## cubic WO3, +3% shear strain between [110] and [001]
DFT (PBEsol) results
theoretical band gap: 0.52 eV
measured: unstrained WO3 (phase not stated): band gap 2.7 eV (indirect, approximate)

## Pb3S2Se (space group P63/mmc)
DD-r2SCANH results
theoretical band gap: 2.02 eV

## Y3AlO6 (space group R3), at 3 GPa
HSE06@PBE results
theoretical band gap: 6.46 eV

## CsAlSe2O8 (space group P-3m1), at 8 GPa
RS-DDH results
theoretical band gap: 7.12 eV

## Ga2Al2NAs3 (space group P-4m2), +2.25% biaxial strain in the (001) plane, other dimensions held
N12-SX results
theoretical band gap: 1.30 eV

## CsCl-type CsBr, -0.8% biaxial strain in the (110) plane
GW (G0W0@r2SCAN) results
theoretical band gap: 6.98 eV
measured: unstrained CsBr (Pm-3m): band gap 7.3 eV

## In6AlAs7 (space group R3m)
evGW@r2SCAN results
theoretical band gap: 0.66 eV

## C26H8Cl2F14N2O4 (space group P-1)
HSE06+D3(BJ) results
theoretical band gap: 2.49 eV